Computed values

amorphous multicomponent oxide with In, Ga and Zn cations in a mole ratio of 2:2:1, In atom (bonded to 5 O at 2.03 to 2.19 Å), quenched structure 5, no defects by HSE06 on r2SCAN geometries (remark: such values missed their lab check, which had only other elements; a learned potential made the glass) => ¹¹⁵In quadrupole coupling C_Q (eQV_zz/h) -238 MHz
the aqueous half-reaction [Co(HO2)(H2O2)(O2)(H2O)3] + e⁻ ⇌ [Co(HO2)3(H2O)3]⁻, ligand, in any protonation state: peroxide by r2SCAN-D4/SMD//B3LYP-D4 with 12 explicit outer waters (remark: the method's mean absolute error on like measurements is 0.30 V; a ligand is largely a radical, so the oxidation state is only formal) => standard reduction potential vs. SHE 0.77 V
α-Al2O3(0001) (hydroxylated, bridging OH: 15.3 nm⁻²), band of the bend of OH bonded to two Al and Hf (mixed with the skeletal bend at CH bonded to two C; the 3rd highest in wavenumber of 3 such; 3 modes per cell) at the reacting site after the step O-H* + Hf(MeCp)2Me(OMe) → O-Hf(MeCp)2(OMe)* + CH4, in-plane cell area of 1.4 nm² by r2SCAN+rVV10 (remark: such values missed their lab check in r2SCAN+rVV10; the product may have lower forms) => minimum harmonic wavenumber among the band's modes 855 cm^-1, ν̃_harm of the band's highest-wavenumber component 868 cm^-1
InP(110) surface carrying 2.7 adsorbed chlorine atoms per nm², with no adsorbates beforehand, surface area of 1.47 nm² per cell by rev-vdW-DF2//r2SCAN+rVV10 (remark: a rebuilt layer, which a real surface needn't reach; r2SCAN+rVV10 missed its lab check on level shifts) => change in the vacuum level from the unmodified surface, with potentials aligned deep in the slab 0.71 eV
the Mo2N (fcc metal with ordered N in half of its octahedral holes)(001) / hcp Ru(0001) junction, listed from the bottom up, matched at 6:17 surface cells, strained by up to 1.8%, each crystal's close-packed rows turned from the last one's by 4° by LAK + Landauer transport (remark: the same calculation in r2SCAN missed its lab check on sharp joins of pure metals; an idealized interface; may not be converged) => ASR (area-specific resistance) 2.13 fΩ m², average reflection probability for electrons incident from the lower Mo2N 52.3 %, ⟨R⟩ for electrons impinging from the top Ru lead 81.5 %, areal Landauer conductance 0.3142 ×10¹⁵ S/m²
the intermediate in the aqueous oxidation of the Ge-Si bond of GeH(GeH3)(SiH3)-SiH3 (a cluster model of SiGe) by H2O2, 3 further explicit waters, etchant at 1 mol/L, multistep oxidation; at this point: with the bond broken and nothing in its place by B3LYP-D4/C-PCM => length of the Ge–Si bond to the leaving group 4.608 Å
gas-phase reaction Ir(allyl)(C2H4)2 → Ir(allyl)(C2H4) + C2H4 by ωB97M(2)//PBE0-D3(BJ) (remark: not checked against measurements) => bond-breaking enthalpy at 298 K 167.3 kJ/mol
HfO2/SiO2 on Si(001) (model 2), Si atom (bonded to 4 O at 1.61 to 1.64 Å; 2.3 Å into the amorphous SiO2 from the SiO2/HfO2 interface nearest the channel's upper face) in a stack by r2SCAN ΔSCF on HSE06 geometries (remark: atoms' shifts narrowly missed their lab check; one small model of the interface; the frozen core made Si's shifts 12% too large in test molecules; includes this model's interface dipole) => silicon 2p binding energy minus its average over the interior of the Si layer 4.07 eV
InGaZnO4 (P2/m), Se on O's site, Ga and Zn ordered in rows, charge +1, spin 1/2, on the O site with 2 Ga and 2 Zn at a mean 2.03 Å, about Cs symmetry, nucleus: O with 1 Zn at 1.94 Å and 3 In at 2.17 to 2.18 Å, 2.96 Å from the atom with the most spin by r2SCAN on HSE06 geometries (remark: this charge is never the stable one) => ¹⁷O quadrupole coupling constant -1.20 MHz, atomic spin population (Voronoi partitioning) 0.078 electrons
gaseous ReO2F2, name: difluorodioxorhenium by binary-encounter-Bethe (BEB) theory on Hartree-Fock orbitals with an ωB97M-V threshold (remark: not checked against measurements; its ionization threshold is unsure; Hartree-Fock's electronic state may differ from DFT's) => total electron ionization cross section at 12 eV 0.0590 Å², total electron ionization cross section at 15 eV 0.193 Å², total electron ionization cross section at 20 eV 0.960 Å², total electron ionization cross section at 30 eV 3.38 Å², total electron ionization cross section at 50 eV 6.01 Å², total electron ionization cross section at 70 eV 7.13 Å²
clean tungsten (110) surface, reaction HfCp(NMe2)3 → C11H22HfN3* + H* (by C-H scission; HfCp(NMe2)3 = (cyclopentadienyl)tris(dimethylamido)hafnium) at a full inhibitor layer of pyridine (bound by pyridine → C5H4N* + ½ H2; 4.7 per nm²), less one molecule per cell,, 1.48 nm² supercell, gas pressure 10 Pa by transition-state theory on r2SCAN+rVV10 (remark: not checked against measurements; a product has no bond to the surface, and might desorb; the inhibitors move aside, over an unknown barrier; with estimated vibrations) => lg(k_rev/s⁻¹), T = 250 °C 6.3
wurtzite ZnO (P63mc), Sb on Zn's site, charge +2, spin 1/2, about C3v symmetry, nucleus: O with 1 Sb at 1.99 Å and 3 Zn at 2.08 to 2.10 Å, 1.99 Å from the atom with the most spin, mean of 3 alike by r2SCAN on HSE06 geometries (remark: this charge is never the stable one) => ¹⁷O quadrupole coupling constant -3.76 MHz, atomic spin population (Voronoi partitioning) 0.138 electrons